Simulation summary

One impact of a neutral 25 eV He atom on bare W(100) slab (incidence along the surface normal, lateral distance 1.86 Å to one W at the top and 1.99 Å to another W at the top, slab temperature 0 K, at peak projectile force) was studied in RPBE on r2SCAN geometries (remark: not checked against measurements; one trajectory, not a mean), where its potential energy with respect to the substrate at rest and the projectile at infinite separation equals 22.91 eV.